[PBEsol] Cu₂Sr₂KCl₂ [P-6m2]: resistivity at 300 K of a square wire 8 nm wide = 29.8 μΩ cm
[PBEsol] NiBe [Pm-3m]: resistivity at 300 K of a square wire 8 nm wide = 18.7 μΩ cm
[PBEsol] Mg₃NaN [P6₃/mmc]: resistivity at 300 K of a square wire 8 nm wide = 46.2 μΩ cm
[PBEsol] InTi₂B₂ [P-6m2]: resistivity at 300 K of a square wire 8 nm wide = 23.1 μΩ cm